Q: What does DFT-r2SCAN give for Ca6In2O in Fm-3m, #225?
A: The volume is 27.3 Å³ per atom.

Q: What does r2SCAN+rVV10 give for Ag2HgSnS4 in Pmn2_1, #31?
A: The net moment is 0.00 μB per atom.

Q: What does Boltzmann equation in r2SCAN give for CsSmO2 in P6_3/mmc, #194?
A: The share of the lattice thermal conductivity that is tunnelling between modes at 300 K by the Boltzmann equation in r2SCAN is 2.64 %, the ratio of the best direction's lattice thermal conductivity to the worst's at 300 K by the Boltzmann equation in r2SCAN is 1.71, the lattice thermal conductivity in its worst direction at 300 K by the Boltzmann equation in r2SCAN is 4.11 W/(m K), the mean width of the phonons, as a share of their frequency, at 300 K by the Boltzmann equation in r2SCAN is 2.48 % and the mean lattice thermal conductivity in r2SCAN at 300 K is 6.07 W/(m K).

Task: estimate the r2SCAN with the gap of HSE06, with independent particles result for MnAl2Si in P4_2/mnm, #136.
Answer: film's extinction coefficient k at 365 nm 2.13 and film's refractive index n at 365 nm 3.69

Task: estimate the DFT-HSE06 result for Cu4HfTe4 in I-42m, #121.
Answer: theoretical band gap 2.08 eV

Q: What does r2SCAN with the gap of HSE06, with independent particles give for GaCrSe3 in Pnma, #62?
A: The film's extinction coefficient k at 365 nm is 1.05 and the film's refractive index n at 365 nm is 3.13.

Q: What does r2SCAN+rVV10 give for the (2 0 -1) Al4SiO8 surface in C2/m, #12?
A: The surface energy is 1.39 J/m².

Q: What does DFT-r2SCAN give for Fe11Co5 in P4/mmm, #123?
A: The volume is 11.4 Å³ per atom.